the gas-phase dissociation Sn(iPr)(NMe2)2 → Sn(iPr)(NMe2) + NMe2 was studied in B2GP-PLYP-D3(BJ)//ωB97X-D3(BJ) (remark: not checked against measurements), where its bond dissociation energy at 0 K equals 1.09 eV.
Within CCSD(T)//ωB97X-D3(BJ), the gas-phase dissociation TaCl(OEt) → TaCl + OEt (remark: not checked against measurements; a ground state's spin is unsure; a structure keeps a stray imaginary mode) is found to have a bond dissociation energy at 0 K of 5.48 eV.
the gas-phase dissociation ZrH2Cl → ZrH2 + Cl was studied in B2GP-PLYP-D3(BJ)//ωB97X-D3(BJ) (remark: not checked against measurements; a structure keeps a stray imaginary mode), where its bond dissociation energy at 0 K equals 5.39 eV.
Within r2SCAN-D4//ωB97X-D3(BJ), the gas-phase dissociation In(OH)2 → In(OH) + OH (remark: not checked against measurements) is found to have a bond dissociation energy at 0 K of 1.87 eV.
the gas-phase dissociation Co(CO)(NO)(OH2) → Co(CO)(NO) + H2O was studied in PBE0-D3(BJ)//ωB97X-D3(BJ) (remark: not checked against measurements), where its bond dissociation energy at 0 K equals 0.73 eV.
the gas-phase dissociation Hf(SiH3)(OMe)3 → Hf(SiH3)(OMe)2 + OCH3 was studied in r2SCAN-D4//ωB97X-D3(BJ) (remark: not checked against measurements), where its bond dissociation energy at 0 K equals 5.24 eV.
Within B2GP-PLYP-D3(BJ)//ωB97X-D3(BJ), the gas-phase dissociation Hf(EtCp) → Hf + EtCp (remark: not checked against measurements; spin-contaminated; an atom's spin-orbit lowering may be too small) is found to have a bond dissociation energy at 0 K of 4.29 eV.
Within r2SCAN-D4//ωB97X-D3(BJ), the gas-phase dissociation Al(NMe2)3 → Al(NMe2)2 + NMe2 (remark: not checked against measurements) is found to have a bond dissociation energy at 0 K of 3.63 eV.
the gas-phase dissociation TaHF4 → TaF4 + H was studied in ωB97M-V//ωB97X-D3(BJ) (remark: not checked against measurements), where its bond dissociation energy at 0 K equals 2.90 eV.
Within ωB97M-V//ωB97X-D3(BJ), the dissociation of gaseous Fe(PF3)2 into Fe(PF3) and PF3 (remark: not checked against measurements; a ground state's spin is unsure) is found to have a bond dissociation energy at 0 K of 1.06 eV.
the dissociation of RhCl(NH2) into Rh(NH2) and Cl in the gas phase was studied in ωB97M-V//ωB97X-D3(BJ) (remark: not checked against measurements; a ground state's spin is unsure), where its bond dissociation energy at 0 K equals 3.37 eV.
the dissociation of CoHCl into CoH and Cl in the gas phase was studied in PBE0-D3(BJ)//ωB97X-D3(BJ) (remark: not checked against measurements), where its bond dissociation energy at 0 K equals 4.03 eV.